Computed values

[rev-vdW-DF2] SSeTi, 2D form (remark: doubtful): electron work function = 5.57 eV
[SevenNet-l3i5 (machine-learned potential)] SnGeSb2Te5 (Cm), (010) surface, 9.1 Å film: surface energy γ = 0.13 J/m2